## Ag9Au2Sn (P4/mmm)
r2SCAN results
average net Bader charge per Ag atom: 0.05 e
average net Bader charge per Au atom: -0.37 e
average net Bader charge per Sn atom: 0.31 e

## Y2AuS (Cmcm)
r2SCAN results
Y-4d N(EF) per eV per Y atom: 0.70
Au-5d N(EF) per eV per Au atom: 0.065
S-3p N(EF) per eV per S atom: 0.051